First-principles data

## amorphous HfO₂ surface with an OH density of 6.7 nm⁻², reaction C3H7O* → C3H6 + O* + H* at a full inhibitor layer of isopropanol (bound by iPrOH + OH* → C3H7O* + H2O; 5.0 per nm²), 1.19 nm² cell
transition-state theory on r²SCAN+rVV10 results
remark: this method missed its lab check on layers' densities and losses; a lower path may exist; one patch of a glass that a learned potential made; with estimated vibrations
log10 of the prefactor of the forward reaction in s⁻¹ (250 °C): 13.2
log10 of the rate constant of the forward reaction in s⁻¹ (250 °C): -4.5

## bare C54-TiSi2(001), reaction C4H10O3P* → C4H9* + HO3P* at a full inhibitor layer of butylphosphonic acid (bound by BuPO3H2 → PC4H10O3* + H*; 3.8 per nm²), 1.57 nm² cell
transition-state theory on r²SCAN+rVV10 results
remark: this method missed its lab check on layers' densities and losses; the slab has a lower form; with estimated vibrations
log10 of the prefactor of the forward reaction in s⁻¹ (250 °C): 13.3
log10 of the rate constant of the forward reaction in s⁻¹ (250 °C): -16.6